Tl3Pm2TbTe6 in C2/m by DFT-HSE06 (remark: 4f levels left out) → calculated electronic band gap 0.92 eV
PmP3O9 in Cc by DFT-HSE06 (remark: 4f levels left out) → calculated electronic band gap 7.52 eV
CsTi2Br9 in P2/c by r2SCAN+rVV10 → calculated electronic band gap 1.86 eV
NH4FeCl3 in P1 by DFT-HSE06 → calculated electronic band gap 3.49 eV